formula	space group	case	measured	theory	remark	valence band maximum below the vacuum level [eV]
Pt3SSe5	-	sheet	-	LDA	doubtful	5.87
Ga2Al3As4Sb	R3m	(11-20) surface, 8.1 Å film	-	r2SCAN	-	5.29
NaO3Br	P213	(001) surface, 13.3 Å film	-	PBE	-	6.52
(111)-oriented c-silicon surface	-	H-capped slab of thickness 9.4 Å	-	HSE06@PBE	-	5.16
(100)-oriented monoclinic AlGaO₃ surface	-	d_slab = 17.5 Å	-	PBE	-	6.82
(010)-oriented Hg₂Te₃Zn surface	Imm2, no. 44	d_slab = 6.7 Å	-	LDA	-	5.11
(110)-oriented ordered Sc₀.₅In₀.₅N surface	P4/mmm, no. 123	d_slab = 9.2 Å	-	HSE06	doubtful: the step to a band edge, which was taken from another method's bands, may not hold here	4.33
BiSbSeTe₂	R3m, no. 160	atomically thin sheet, 3-layer-thick film	-	HSE06	doubtful	5.20
La2ScInO6	P21/c	(010) surface, 8.8 Å film	-	r2SCAN+rVV10	-	5.95
BiSb3S3Te3	Cm	sheet, 2 layers	-	LDA	doubtful	4.62
ordered W₀.₅Mo₀.₅O₃	Pmc2₁, no. 26	atomically thin sheet, 2-layer-thick film	-	HSE06@PBE	doubtful	9.96
(100)-oriented zirconium silicon selenide surface	P4/nmm, no. 129	d_slab = 7.2 Å	-	r2SCAN	-	4.85
(112̄0)-oriented CdS₂SeZn₂ surface	P3m1, no. 156	d_slab = 5.9 Å	-	PBEsol	-	5.87
(101̄0)-oriented wurtzite silicon carbide surface	-	H-capped slab of thickness 10.7 Å	-	PBEsol	-	4.95
(010)-oriented NSeTa surface	P2₁/c, no. 14	d_slab = 5.7 Å	-	PBEsol	-	6.01
(112̄0)-oriented hexagonal lanthanum oxysulfide surface	P3̄m1, no. 164	d_slab = 4.1 Å	-	PBE	-	4.61
monoclinic indium monoselenide	-	atomically thin sheet, 1L nanosheet	-	PBE+D3	-	5.44
(111)-oriented fluorite europium difluoride surface	-	d_slab = 6.6 Å	-	PBEsol	-	1.84
(001)-oriented MgO₃Zn₂ surface	Immm, no. 71	d_slab = 13.5 Å	-	PBEsol	-	5.80
(112̄0)-oriented AlO₄ScZn surface	R3m, no. 160	d_slab = 4.8 Å	-	PBEsol	-	5.78
(112̄0)-oriented ordered PbS₀.₅Se₀.₅ surface	R3̄m, no. 166	d_slab = 10.8 Å	-	PBE	-	4.43
CdI2-type hafnium diselenide	-	atomically thin sheet, 2-layer-thick film	-	LDA	-	5.67
(001)-oriented rock-salt cesium iodide surface	-	d_slab = 11.7 Å	CsI (Pm-3m): ionisation energy = 6.4 eV (photoemission threshold)	HSE06+D3(BJ)	-	6.12
HfGeTe4	Cmc21	(110) surface, 11.5 Å film	-	PBE0@PBE	-	5.44